compound; symmetry; system; functional; remark; result; observed
C₁₄H₂₄Si₂; C2/m; -; rVV10; doubtful; direction-averaged hole mass mh (harmonic mean) 2.775 m₀; -
CoNiZrSi₂; F222; on the lattice of CoPdZrSi2; r2SCAN meta-GGA; -; magnetic moment 0.26 μB/atom; -
Sc6RuS2; P-62m; -; r2SCAN meta-GGA; -; E_f -0.97 eV atom⁻¹; -
Cr₂Co₃Sn₂; R3m; -; CHGNet 0.3.0 (machine-learned potential); -; mean atomic volume 14.7 Å³/atom; -
S; R-3m; -; rVV10; -; "average DOS within approximately ±0.2 eV of the Fermi level 1.140 states/eV per atom; ⟨vF⟩ 3.341 10⁵ m/s"; -
anti-ThCr2Si2-type Gd₂BiO₂; -; +1% biaxial strain in the (001) plane; CHGNet 0.3.0 (machine-learned potential); -; "strain energy 1.839 meV atom⁻¹; mean in-plane stress (negative in compression) 1.298 GPa"; -
NbPtGe; Pnma; -; r2SCAN meta-GGA; -; "average DOS within approximately ±0.4 eV of the Fermi level 0.551 states/eV per atom; G_VRH 58.83 GPa; E_Hill 161.0 GPa; Poisson's ratio (Hill) 0.368; longitudinal sound velocity vl (polycrystalline) 4.763 km s⁻¹; vt (polycrystal) 2.174 km s⁻¹"; -
α-KrF2; I4/mmm; at 4 GPa; DFT-LDA; -; average electron effective mass 0.75 m₀; -
anatase HfO₂; -; -; HSE06 hybrid DFT; -; calculated band-gap energy 6.11 eV; HfO2 (phase not stated): band gap 5.6 eV
Fe; Fm-3m; spins parallel; HSE06 hybrid DFT; -; calculated band-gap energy 0.00 eV; Fe (phase not stated): band gap 0 eV (a metal, no gap)
Na₂AlH₅; P4/mmm; +3.6% biaxial strain in the (110) plane; SevenNet-0 (machine-learned potential); -; mean atomic volume 12.3 Å³/atom; -
VPtGa; Cmcm; -3% uniaxial strain along [010]; HSE12s; -; magnetic moment 0.00 μB/atom; -
Ti₂CoCuAl₄; R-3m; +1% biaxial strain in the (11-20) plane; MS0; -; average DOS within approximately ±0.2 eV of the Fermi level 0.720 states/eV per atom; -
SnO; Pca2₁; -1.5% uniaxial strain along [100]; rev-vdW-DF2; -; "direction-averaged hole mass mh (harmonic mean) 1.095 m₀; median ħω of optical transitions 4.191 eV; strain energy 0.853 meV atom⁻¹; axial stress under uniaxial loading (tensile positive) -0.695 GPa"; -
InSe; -; sheet; DFT (PBEsol); -; IP 6.01 eV; -
W₅TaNi₂; P-4m2; -; HSE06 hybrid DFT; -; average DOS within approximately ±0.2 eV of the Fermi level 0.746 states/eV per atom; -